DFT results

P42/nmc Hf<sub>0.5</sub>Zr<sub>0.5</sub>O<sub>2</sub> containing 6.25 cation% Sn and non-compensating O vacancies on 1.56% of the O sublattice, stress-free, Hf<sub>15</sub>Zr<sub>15</sub>Sn<sub>2</sub>O<sub>63</sub> SQS supercell, one configuration; r²SCAN+rVV10 (remark: this method missed its lab check); mean static k value at fixed strain: 56.9; lowest principal static κ at fixed strain: 18.9; intermediate principal component of the static permittivity tensor (clamped): 61.5; largest principal static ε<sub>r</sub> at constant strain: 90.5
Cu (111), bare, reaction [CH3O3S]* + Ru(tmm)(CO)3 → [CH3O3S]Ru(tmm)(CO)2* + CO (Ru(tmm)(CO)3 = tricarbonyl(trimethylenemethane)ruthenium) at a full inhibitor layer of methanesulfonic acid (bound by MeSO3H → CH3SO3* + ½ H2; 5.4 per nm²), 1.48 nm² periodic slab, gas held at 10 Pa; transition-state theory on rev-vdW-DF2//r²SCAN+rVV10 (remark: not checked against measurements; an unconfirmed saddle; the reference layer relaxed to a lower form; with estimated vibrations); common logarithm of the net per-site reaction rate in s⁻¹ at 150 °C, competition from other reactions ignored: -19.0; common logarithm of the net per-site reaction rate in s⁻¹ at 250 °C, competition from other reactions ignored: -15.5; common logarithm of the net per-site reaction rate in s⁻¹ at 350 °C, competition from other reactions ignored: -13.1
gaseous TePhCl; PBE0-D3(BJ); magnitude of the dipole moment: 3.10 D; E(HOMO): -6.23 eV; calculated energy difference between the LUMO and the HOMO: 3.87 eV; zero-point vibrational energy: 240.9 kJ mol⁻¹; standard entropy S° at 298 K: 383 J/(mol K); harmonic ν̃ of the most intense IR band: 760 cm-1
an O vacancy near the interface of amorphous Al2O3 on amorphous InGa3Zn2O8, 2.6 Å into the amorphous InGa3Zn2O8 from interface 1, total charge +2, reaction: H in the O vacancy + H on a nearby anion → the vacancy + H2; DFT (r2SCAN) (remark: one path at one site in one model; may include a change elsewhere in the stack; only H's modes are counted; not checked against measurements); zero-point vibrational energy (ZPVE) correction to the forward barrier height, with H: -0.137 eV; ZPE correction to the forward barrier (D): -0.097 eV; zero-point shift of the backward barrier, protium: -0.046 eV; zero-point shift of the backward barrier, ²H: -0.032 eV; reaction-energy shift from zero-point motion for ¹H: -0.091 eV; reaction ZPE change, products minus reactants, with D: -0.064 eV
orthorhombic hafnia [Pca2<sub>1</sub>, orthorhombic], Ce<sub>Hf</sub> center; DD-RSH-CAM (remark: this charge state isn't settled); d<sub>min</sub>(Ce–O), q = -2: 2.23 Å; distance of the Ce atom from the lattice site, charge -2: 0.10 Å
Hf<sub>0.5</sub>Zr<sub>0.5</sub>O<sub>2</sub> in the tetragonal P42/nmc structure with Ga replacing 6.25% of the cations, charge-balanced by vacancies on 1.56% of the O sites, -3% biaxial strain relative to the polar phase's (001) plane, lowest-energy orientation for this phase, one Hf<sub>15</sub>Zr<sub>15</sub>Ga<sub>2</sub>O<sub>63</sub> SQS cell; HSE06 on r²SCAN+rVV10 geometries (remark: not checked against measurements); shift of the highest occupied level from its position in the polar Pca2_1 film, using anion alignment: -0.14 eV; CBM relative to the polar Pca21 film's CBM, anion-aligned: 0.25 eV
amorphous In-Ga-Zn-O (In:Ga:Zn = 2:3:1), O atom (bonded to 2 Ga and 1 Zn; 2.98 Å from the defect) at an O vacancy holding two H (charge 0; as two H on metals; the missing O was bonded to 1 In and 2 Ga; nearest metals Ga at 1.8 Å, In at 2.1 Å, Ga at 2.5 Å, Zn at 3.3 Å and Ga at 3.4 Å); DFT (r2SCAN) (remark: such values missed their lab check; a learned potential made the glass); ¹⁷O NMR quadrupolar coupling parameter C_Q: 5.46 MHz; EFG tensor asymmetry: 0.47
W (110), bare, reaction HfCl4 → HfCl3* + Cl* at a full inhibitor layer of isopropanol (bound by iPrOH → C3H7O* + ½ H2; 4.0 per nm²), less one molecule per cell,, lateral cell area: 1.48 nm²; rev-vdW-DF2//r²SCAN+rVV10 (remark: not checked against measurements; an unconfirmed saddle); transition-state energy relative to the separated reactants: -2.21 eV; inhibitor-induced shift in transition-state energy (inhibited minus uninhibited surface, each at its best site): 0.41 eV